Simulation summary

| Compound | Symmetry | System | Method | Remark | Result |
|---|---|---|---|---|---|
| Al₃Ni₂ | P3̄m1 | Brᵢ migration, in its equilibrium configuration Br kicks out a host Ni atom and occupies its site | r2SCAN+rVV10 on rescaled r2SCAN geometries | not checked against measurements; the lowest interstitial has a host atom off its site, which may take a high barrier to reach; reaching this path from the most stable site may cost more | migration barrier for diffusion in three dimensions (without zero-point energy) 2.85 eV; migration barrier for diffusion in three dimensions (with zero-point energy from r2SCAN) 2.84 eV |
| bilayer GaSe-type In₂SSe, AbbA BccB stacking, top layer flipped relative to the bottom one so that S faces S, top layer S-In-In-Se from the bottom | - | registry given bottom first, anions in caps | HSE06-D3(BJ) on r2SCAN+rVV10 geometries | not checked against measurements | electrostatic potential step (vacuum above minus below) 37.0 mV |
| the reaction Rh(EtCp)(cod)* → Rh(EtCp)* + cod* on Rh(111) precovered with 10.2 H per nm² | - | 1.57 nm² cell, cod: 1,5-cyclooctadiene | optB88-vdW//rev-vdW-DF2 | the same calculation in rev-vdW-DF2 missed its lab check on clean surfaces' barriers; DFT didn't follow the whole path; the clean surface's value is doubtful | energy of the transition state less that on the clean surface, both relative to the gas 0.10 eV |
| ZrC | Fm3̄m | vacancy-mediated Ge diffusion, C-site substitutional–vacancy pair, vacancy also on the C site | RPBE on r2SCAN geometries | the same calculation in r2SCAN missed its lab check | activation energy of diffusion at a fixed vacancy concentration 2.62 eV |
| zinc-blende GaAs | - | As_Ga–As_Ga, charge state +2 | r²SCAN | such values missed their lab check, which had only other elements; one k-point can split like atoms by about 0.3 eV | initial-state Ga 2p binding-energy shift from the perfect crystal (one atom 3.3 Å from the defect's centre) 0.49 eV; initial-state Ga 2p binding-energy shift from the perfect crystal (one atom 3.5 Å from the defect's centre) 0.73 eV; initial-state Ga 2p binding-energy shift from the perfect crystal (mean over 4 atoms 5.3 Å from the defect's centre) 0.42 eV; initial-state Ga 2p binding-energy shift from the perfect crystal (mean over 2 atoms 6.2 Å from the defect's centre) 0.22 eV |
| (101)-oriented alpha-cristobalite SiO₂ with 4.9 Q3 Si-OH surface sites per nm² | - | loss peak (mostly the O-H stretch of hydrogen-bonded OH bonded to Si) in the infrared difference spectrum (after less before, reacting groups only, field normal to the surface, 20 cm-1 line width) of the step O-HfCl3* + H2Se → O-HfCl2(SeH)* + HCl (earlier: HfCl4 binds at O-H and loses Cl as HCl), 1.6 nm² surface cell | r2SCAN+rVV10 | not checked against measurements; the product may have lower forms | infrared intensity lost (per cell, as that of one line of the same height) 110 km/mol |
| amorphous 5:1:3 indium-gallium-zinc oxide | - | In atom (bonded to 5 O; to 4 O without the defect; 3.76 Å from the defect) at an O vacancy holding one H (charge -1; as H on metal; the missing O was bonded to 4 In; nearest metals In at 1.8 Å, In at 1.9 Å, In at 2.1 Å, In at 2.8 Å and Ga at 3.7 Å) | HSE06 on r2SCAN geometries | such values missed their lab check, which had only other elements; a learned potential made the glass; it may ionize in a larger cell; metals trap two of the electrons, and in HSE06 such forms are almost never as stable as charge +1 | quadrupole coupling C_Q of ¹¹⁵In 210 MHz |
| As vacancy near the interface of Al₀.₂₅Ga₀.₇₅As strained in-plane to the GaAs(001) lattice | - | 5.0 Å deep in Al₀.₂₅Ga₀.₇₅As from interface 1, site coordinated by 1 Al and 3 Ga | HSE06 | one site in one model; a metastable level; includes a wider rearrangement of the stack; not converged with the cell's size; this method missed its lab check | transition level above valence band of GaAs (-1/-2) 1.18 eV; transition level below conduction band of GaAs (-1/-2) 0.06 eV; transition level above valence band of Al0.25Ga0.75As (-1/-2) 1.32 eV; transition level below conduction band of Al0.25Ga0.75As (-1/-2) 0.25 eV |